ordered In0.5Ga0.5BAs2 (space group P1, No. 1) by GW (G0W0@HSE06) -> calculated Eg^dir 0.860 eV
CuSiBiS (space group R3m, No. 160) by TASK -> electron band mass 0.21 mₑ
SrPd2GaAl (space group I-4m2, No. 119) by OFR2 -> electronic density of states near the Fermi level (within about 0.2 eV) 0.497 states/eV per atom
Zn2PtO4 (space group Imma, No. 74), Imma order with 62% unlike pairs by r²SCAN -> mean atomic volume 11 Å³/atom
TaIr3Al2 (space group P4/mmm), at 5 GPa by GGA-PBEsol -> electronic density of states near the Fermi level (within about 0.2 eV) 0.259 states/eV per atom, isotropic shear modulus μ (Hill approximation) 153.7 GPa, isotropic Young's modulus in the Voigt–Reuss–Hill (VRH) scheme 391.7 GPa, c11 511.8 GPa, c12 157.8 GPa, c13 204.5 GPa
MoCoSi (space group P4/nmm, No. 129) by PBEsol+SOC (remark: doubtful: it includes the strain energy of another functional's geometry) -> total-energy difference E − E_Pnma 83.09 meV atom⁻¹
KLiHgAs (space group R3m, No. 160) by r²SCAN (remark: doubtful) -> average nearest-neighbour interatomic distance 2.879 angstrom
C16H15 (space group P-1, No. 2), at 0.5 GPa by r²SCAN+D4 (remark: doubtful: the cell isn't fully relaxed) -> mean atomic volume 8 Å³/atom
HfZr2Mg3 (space group I4/mmm), -3% biaxial strain in the (110) plane by rMS-RPBEl -> calculated band gap 0.0 eV
Fe3As2O8 (space group P-1, No. 2) by MACE-MPA-0 (machine-learned potential) (remark: without LO-TO splitting) -> top zone-centre optical mode 802 cm⁻¹
Cu3S2Se (space group P-4m2, No. 115) by r²SCAN -> mean atomic volume 18 Å³/atom
KAu2P (space group I-42d, No. 122) by DFT-LDA -> electron band mass 0.15 mₑ